formula; space group; method; mean atomic volume [Å^3/atom]
NaGd2Os5Si5; P4/nmm; r2SCAN; 17
lanthanum carbide (La9C56); C2/m; r²SCAN+rVV10; 11
BiAlWO6; P21/c; r2SCAN; 12
zirconium lead carbide (Zr7Pb2C6); R-3m; r2SCAN; 16